Computed values

We ran a mean-field microkinetic model on optB88-vdW//rev-vdW-DF2 (worse than guessing on published processes) on thermal ALD of Co on Co(0001) from Co(iPr-amd)2, then O2, then NH3 (doses: 10 Pa for 2 s then 100 Pa for 10 s then 100 Pa for 10 s, with 5 s purges, iPr-amd: N,N'-diisopropylacetamidinate) (remark: this model missed its lab check; the precursor already loosens a ligand as it lands; the model has no sink for the precursor's carbon, so any that stays limits growth; saturation is unsure, as dense layers rebuild the surface; self-limited growth) and found that its net Co GPC at 300 °C is 1.6 atoms/nm² and its net Co GPC at 400 °C is 1.6 atoms/nm².

When thermal ALD of CoSi on Co/Si-terminated CoSi(100) from Co(iPr-amd)2, then SiCl4, then H2 (doses: 10 Pa for 2 s then 100 Pa for 10 s then 100 Pa for 10 s, with 5 s purges, iPr-amd: N,N'-diisopropylacetamidinate) is calculated with a mean-field microkinetic model on optB88-vdW//rev-vdW-DF2 (worse than guessing on published processes) (remark: this model missed its lab check; growth from the precursor alone may be false; the precursor already loosens a ligand as it lands; the model has no sink for the precursor's carbon, so any that stays limits growth; no growth of CoSi, with solid Si3N4 favoured; that may be false, as this functional puts deposition too far uphill), the net Co GPC at 100 °C is 0.016 atoms/nm² and the net Si GPC at 100 °C is 0.00 atoms/nm².

When thermal ALD of CoAl on Al/Co-terminated CoAl(110) from Co(iPr-amd)2, then AlCl3, then H2 (doses: 10 Pa for 2 s then 100 Pa for 10 s then 100 Pa for 10 s, with 5 s purges, iPr-amd: N,N'-diisopropylacetamidinate) is calculated with a mean-field microkinetic model on r2SCAN+rVV10//rev-vdW-DF2 (worse than guessing on published processes) (remark: this model missed its lab check; the precursor already loosens a ligand as it lands; the model has no sink for the precursor's carbon, so any that stays limits growth; the precursor may be bound too weakly, as this method favours another spin; the slab's lower magnetic state isn't used; no growth of CoAl, with solid AlN favoured; that may be false, as this functional puts deposition too far uphill), the net Co GPC at 200 °C is 0.0051 atoms/nm².

When CoCl2/SiH4 thermal ALD of CoSi2 (CoCl2 dosed first) on Co/Si-terminated CoSi2(110) (doses: 10 Pa for 2 s then 100 Pa for 10 s, with 5 s purges) is calculated with a mean-field microkinetic model on r2SCAN+rVV10//rev-vdW-DF2 (worse than guessing on published processes) (remark: this model missed its lab check; growth may be false or begin too cold, as the functionals may put it too far downhill; growth from the precursor alone may be false; unlimited, CVD-like growth from an endless supply of gas; the amount may depend on the film's assumed reach), the net Co GPC at 300 °C is 50 atoms/nm², the net Si GPC at 300 °C is 99 atoms/nm², the net Co GPC at 400 °C is 49 atoms/nm² and the net Si GPC at 400 °C is 98 atoms/nm².